Crystal; Space group; Functional; Share of the lattice thermal conductivity that is tunnelling between modes at 300 K by the Boltzmann equation in HSE06 [%]; Ratio of the lattice thermal conductivity in HSE06 at 300 K in the best direction to that in the worst; Lattice thermal conductivity in HSE06 at 300 K in the worst direction [W/(m K)]; Mean width of the phonons, as a share of their frequency, in HSE06 at 300 K [%]; Mean lattice thermal conductivity at 300 K by the Boltzmann equation in HSE06 [W/(m K)]
Li5NbO5; No. 12; Boltzmann equation in the hybrid HSE06; 23.47; 2.3; 2.31; 7.1; 3.39